## Ir in Fm-3m, Si-O pair (Si on Ir's site and O off-centre on a vacant Ir site), 108-site supercell, 1.70 Å apart, on lattice sites 2.72 Å apart, sharing no host neighbours, O beside 2 Ir
r2SCAN results
closest O-Ir contact: 2.03 Å
displacement of O from the ideal lattice site: 1.52 Å